{"formula": "face-centered cubic thorium(110)", "case": "8.8 Å thick", "xc": "r2SCAN", "work function [eV]": 2.9, "experiment": "Th (fcc (α-Th), Fm-3m): work function = 3.4 eV"}
{"formula": "CsCl-type RuTi(110)", "case": "10.9 Å thick", "xc": "PBEsol", "work function [eV]": 4.6}
{"formula": "In3P2Sb", "sg": "Imm2", "case": "(010) surface, 6.4 Å film", "xc": "PBEsol+D3(BJ)", "work function [eV]": 4.5}
{"formula": "NiAg", "sg": "Pm-3m", "case": "(110) surface, 4.2 Å film", "xc": "PBEsol", "work function [eV]": 4.8}
{"formula": "tetragonal Ni₂Ta(110)", "sg": "I4/mmm, tetragonal", "case": "4.5 Å thick", "xc": "PBE", "work function [eV]": 4.5}
{"formula": "cubic MoGe(001)", "sg": "P2₁3, cubic", "case": "10.0 Å thick", "xc": "PBE", "work function [eV]": 4.2}
{"formula": "2H-WSSe", "sg": "P6₃mc, hexagonal", "case": "two-dimensional crystal, 4-layer", "xc": "PBE+D3(BJ)", "remark": "doubtful", "work function [eV]": 3.3}
{"formula": "tetragonal MoWGeSi₃(110)", "sg": "P4mm, tetragonal", "case": "9.1 Å thick", "xc": "PW91", "work function [eV]": 4.3}